Calculated properties

| Crystal | Symmetry | Case | Method | Result |
|---|---|---|---|---|
| hexagonal Tl3PO4 | P6_3 | - | DFT-r2SCAN | electronic permittivity by r2SCAN 4.68 |
| cubic AlRu2Sc | Fm-3m | - | DFT-r2SCAN | computed band gap 0.00 eV |
| ScPS4 | P-1 | - | DFT-HSE06 | computed band gap 2.76 eV |
| tetragonal ZnLi2GeTe4 | I-4 | - | r²SCAN+rVV10 | volume 29.4 Å³/atom |
| orthorhombic LuLa5Ge2 | Amm2 | - | DFT-r2SCAN | largest atomic moment 0.31 μB; magnetisation 0.00 T; size of the spin polarisation at Fermi level 0.0 %; lead of parallel spins over the best other order -7 meV per magnetic atom |
| CuZnAl | P-62m | - | DFT-PBE | density 6.06 g/cm³; energy above competing phases 76 meV/atom; cohesive energy 2.76 eV/atom; states at Fermi level 0.28 per eV per atom |
| cubic SnPd6MgB | F-43m | - | a learned potential, at 300 K with vibrations, on a structure that the potential relaxed and DFT didn't | volume at 300 K with vibrations by a learned potential 14.67 Å³ per atom |
| cubic Ni3LiO4 | Pm-3m | - | PBEsol, harmonic | lowest optical phonon at Γ (negative if imaginary) by PBEsol 142 cm⁻¹; highest phonon at Γ without the LO shift by PBEsol 475 cm⁻¹; lowest phonon among the waves that double the cell (negative if imaginary) by PBEsol 125 cm⁻¹; most imaginary phonon (negative, or 0 if there is none) by PBEsol 0 cm⁻¹; top of the phonon spectrum by PBEsol 475 cm⁻¹; mean phonon frequency by PBEsol 305 cm⁻¹ |
| tetragonal CoMnLuB2 | I-4m2 | - | DFT-r2SCAN | computed band gap 0.00 eV |
| triclinic Sn2Hg5F12 | P-1 | - | r²SCAN+rVV10 | net magnetic moment 0.00 μB/atom |
| MgAgAs-type PtLuSb | - | - | DFT-r2SCAN | net magnetic moment 0.00 μB/atom |
| trigonal PaLa2KO6 | P-3m1 | - | DFT-r2SCAN | volume 16.1 Å³/atom |
| rhombohedral MoNb3Zr2 | R-3m | - | derived from r²SCAN and from Eliashberg theory (on PBEsol's linear response) | thermodynamic critical field at 0 K 138 mT |
| ABW-type AlRbSiO4 | - | - | DFT-HSE06 | computed least direct gap 6.25 eV |
| tetragonal Zn2BaSi2 | I4/mmm | - | phonons alone in r²SCAN, at 300 K | mean free path of electrons at 300 K in r2SCAN 12.5 nm |
| monoclinic Ga2Pt2Ba | P2_1/c | - | DFT-r2SCAN | net magnetic moment 0.00 μB/atom |
| monoclinic LaKSiS4 | P2_1 | - | r²SCAN+rVV10 | formation energy -1.71 eV/atom |
| TlAlO2 | Fd-3m | - | DFT-r2SCAN | density 6.84 g/cm³; cohesive energy 5.11 eV/atom |
| SrCoRuAs2 | I-4m2 | - | DFT-r2SCAN | volume 19.1 Å³/atom |
| monoclinic Be4IBrF6 | C2 | - | DFT-r2SCAN | computed band gap 5.32 eV |
| orthorhombic SnCl2·H2O | P2_12_12_1 | - | r²SCAN+rVV10 | density 3.28 g/cm³; energy above competing phases 16 meV/atom; cohesive energy 3.41 eV/atom |
| La2TeI2 | P-3m1 | - | DFT-HSE06 | computed band gap 0.00 eV |
| tetragonal As2O3Te2Cl8 | I-4 | - | r²SCAN+D4 | volume 27.1 Å³/atom |
| orthorhombic BaTlO3 | Imma | - | r²SCAN, for the best-conducting or the mean polarisation | energy of the lowest plasmon for the best-conducting or the mean polarisation 2.53 eV |
| rhombohedral AlLiP2S6 | R3 | - | r²SCAN+rVV10 | formation energy -0.76 eV/atom |
| rhombohedral CoLi2TeO6 | R-3 | - | r²SCAN+U | net magnetic moment 0.00 μB/atom |
| trigonal AlLi5B2 | P3m1 | - | DFT-PBE | volume 15.1 Å³/atom |
| hexagonal CuNaSe | P6_3/mmc | - | r²SCAN+rVV10 | formation energy -0.72 eV/atom |
| orthorhombic Tc4AcSi2 | Cmmm | - | DFT-r2SCAN | net magnetic moment 0.00 μB/atom |
| triclinic MgTi2O10P2 | P-1 | gap: G0W0 | the Bethe-Salpeter equation (on r²SCAN's bands) | binding energy of the lowest singlet exciton by the Bethe-Salpeter equation 1.420 eV; height of the first bright exciton above the lowest singlet 422 meV; separation of the lowest singlet from the first that isn't dark 0.000 meV; total oscillator strength of the first bright exciton 2.08 per nm³; best-polarised oscillator strength of the first bright exciton 6.3 per nm³; height of the lowest singlet exciton above the lowest triplet 40.0 meV |
| tetragonal ThGeSe | I4/mmm | wavelength: 633, thickness: 10 | r²SCAN+rVV10, for the best-conducting or the mean polarisation | energy of the lowest plasmon for the best-conducting or the mean polarisation 17.29 eV |
| SrGa2ThO6 | R3 | - | DFT-r2SCAN | net magnetic moment 0.00 μB/atom |